First-principles data

With r2SCAN, we obtain for Sm<sub>3</sub>NbO<sub>4</sub>S<sub>3</sub> (No. 33) a Nb-site V<sub>zz</sub> of 13.5 ×10²¹ V/m², an asymmetry parameter of the electric field gradient at Nb of 0.91, a magnitude of e²qQ/h at the Nb site of 105 MHz and a position of the highest-frequency peak in the niobium NQR spectrum of 16.2 MHz. With r2SCAN, we obtain for MgCu<sub>2</sub>Au<sub>2</sub> (No. 12) a Mg-site V<sub>zz</sub> of 1.00 ×10²¹ V/m², an asymmetry parameter of the electric field gradient at Mg of 0.11, a magnitude of e²qQ/h at the Mg site of 4.81 MHz, a position of the highest-frequency peak in the magnesium NQR spectrum of 1.44 MHz, a Cu-site V<sub>zz</sub> of -0.95 ×10²¹ V/m² and an asymmetry parameter of the electric field gradient at Cu of 0.85. With r2SCAN, we obtain for Ni4Rh5 (I4/mmm) a Ni-site V<sub>zz</sub> of -0.94 ×10²¹ V/m², an asymmetry parameter of the electric field gradient at Ni of 0.31, a magnitude of e²qQ/h at the Ni site of 3.69 MHz and a position of the highest-frequency peak in the nickel NQR spectrum of 1.87 MHz. With r2SCAN, we obtain for Na2AgMgF6 (P21/c) a Mg-site V<sub>zz</sub> of -1.53 ×10²¹ V/m², an asymmetry parameter of the electric field gradient at Mg of 0.27, a magnitude of e²qQ/h at the Mg site of 7.35 MHz and a position of the highest-frequency peak in the magnesium NQR spectrum of 2.17 MHz.